Computed values

K2NpCl6 [C2/m] by r2SCAN+U -> potassium 3p occupation number per atom 6.0, band center ε_3p − E_VBM of occupied K states -11.95 eV, neptunium 6d occupation number per atom 2.2, neptunium 5f occupation number per atom 3.8, band center ε_5f − E_VBM of occupied Np states -0.73 eV, chlorine 3p occupation number per atom 5.4
CrPd14In [P4/mmm] by r²SCAN -> chromium 3d occupation number per atom 4.7, Cr 3d-band center vs. E_F (occupied states) -1.81 eV, palladium 4d occupation number per atom 9.3, Pd 4d-band center vs. E_F (occupied states) -2.55 eV, indium 5s occupation number per atom 1.1, In 5s-band center vs. E_F (occupied states) -6.56 eV
La3Pd2PtIn3 [P-62m] by r²SCAN -> lanthanum 5d occupation number per atom 2.1, La 5d-band center vs. E_F (occupied states) -2.25 eV, lanthanum 4f occupation number per atom 0.2, La 4f-band center vs. E_F (occupied states) -1.72 eV, palladium 4d occupation number per atom 9.2, Pd 4d-band center vs. E_F (occupied states) -3.27 eV
La3YAu2 [Pmc21] by r²SCAN -> lanthanum 5d occupation number per atom 2.4, La 5d-band center vs. E_F (occupied states) -1.59 eV, lanthanum 4f occupation number per atom 0.1, La 4f-band center vs. E_F (occupied states) -1.57 eV, yttrium 4d occupation number per atom 1.9, Y 4d-band center vs. E_F (occupied states) -1.42 eV
VPd3Cu2 [P4/mmm] by r²SCAN -> vanadium 3d occupation number per atom 3.7, V 3d-band center vs. E_F (occupied states) -1.75 eV, palladium 4d occupation number per atom 9.4, Pd 4d-band center vs. E_F (occupied states) -3.10 eV, copper 3d occupation number per atom 9.8, Cu 3d-band center vs. E_F (occupied states) -2.20 eV
V2Pd8As [Immm] by r²SCAN -> vanadium 3d occupation number per atom 3.6, V 3d-band center vs. E_F (occupied states) -1.94 eV, palladium 4d occupation number per atom 9.3, Pd 4d-band center vs. E_F (occupied states) -3.26 eV, arsenic 4s occupation number per atom 1.5, As 4s-band center vs. E_F (occupied states) -12.57 eV
C4H6EuN3O7 [P3221] by r2SCAN+rVV10 -> europium 5d occupation number per atom 1.2, band center ε_5d − E_VBM of occupied Eu states -3.39 eV, europium 4f occupation number per atom 6.2, band center ε_4f − E_VBM of occupied Eu states -0.87 eV, carbon 2p occupation number per atom 2.2, band center ε_2p − E_VBM of occupied C states -5.41 eV
SrBr2·H2O [Pnma] by r²SCAN -> oxygen 2p occupation number per atom 5.0, band center ε_2p − E_VBM of occupied O states -5.06 eV, hydrogen 1s occupation number per atom 0.4, band center ε_1s − E_VBM of occupied H states -7.67 eV, bromine 4p occupation number per atom 5.7, band center ε_4p − E_VBM of occupied Br states -1.08 eV
Zn3GaAl [C2/m] by r²SCAN -> aluminum 3p occupation number per atom 2.8, Al 3p-band center vs. E_F (occupied states) -4.06 eV
ScAg4Sn [P6/mmm] by r²SCAN -> scandium 3d occupation number per atom 1.9, Sc 3d-band center vs. E_F (occupied states) -1.75 eV, silver 4d occupation number per atom 9.8, Ag 4d-band center vs. E_F (occupied states) -4.91 eV, tin 5s occupation number per atom 1.6, Sn 5s-band center vs. E_F (occupied states) -7.34 eV
RhPdCuGa [F-43m] by r²SCAN -> gallium 4s occupation number per atom 1.2, Ga 4s-band center vs. E_F (occupied states) -7.18 eV, gallium 4p occupation number per atom 2.2, Ga 4p-band center vs. E_F (occupied states) -3.98 eV
ZnCoF5 [C2/c] by r2SCAN+U -> zinc 3d occupation number per atom 9.9, band center ε_3d − E_VBM of occupied Zn states -2.97 eV, cobalt 3d occupation number per atom 6.6, band center ε_3d − E_VBM of occupied Co states -4.62 eV, fluorine 2p occupation number per atom 5.7, band center ε_2p − E_VBM of occupied F states -2.61 eV
Na2InCrF8 [Cmmm] by r2SCAN+U -> indium 5s occupation number per atom 0.4, band center ε_5s − E_VBM of occupied In states -6.16 eV, indium 5p occupation number per atom 0.5, band center ε_5p − E_VBM of occupied In states -4.59 eV, chromium 3d occupation number per atom 3.8, band center ε_3d − E_VBM of occupied Cr states -2.11 eV
Ca2Au4ZnGe3 [P-4m2] by r²SCAN -> gold 5d occupation number per atom 9.6, Au 5d-band center vs. E_F (occupied states) -5.23 eV, zinc 3d occupation number per atom 10, Zn 3d-band center vs. E_F (occupied states) -7.65 eV, germanium 4s occupation number per atom 1.7, Ge 4s-band center vs. E_F (occupied states) -8.81 eV
Na5TeO6 [C2/m] by r²SCAN -> tellurium 5s occupation number per atom 0.7, Te 5s-band center vs. E_F (occupied states) -8.54 eV, tellurium 5p occupation number per atom 1.2, Te 5p-band center vs. E_F (occupied states) -4.54 eV, oxygen 2p occupation number per atom 5.1, O 2p-band center vs. E_F (occupied states) -1.72 eV
La2ScAl [P21/m] by r²SCAN -> aluminum 3p occupation number per atom 2.3, Al 3p-band center vs. E_F (occupied states) -1.48 eV